Calculated properties

fluorinated β-Ga2O3(010) with 11.6 F/nm², ligand transfer F* + SiCl4 → Cl* + SiFCl3, which hands Cl to a top Ga atom (originally bonded to 3 F and 2 O; already with 2 Cl in place of as many F), lateral cell area of 1.37 nm² by r2SCAN+rVV10 (remark: the surface is metastable, as it has a lower form) => Cl-Ga distance at the transition state (a bond that the reaction forms) 3.23 Å, Si-F distance at the transition state (a bond that the reaction forms) 2.34 Å, Si-Cl distance at the transition state (a bond that the reaction breaks) 2.20 Å, F-Ga distance at the transition state (a bond that the reaction breaks) 1.82 Å, lower bound on the transition state's imaginary frequency 103 cm-1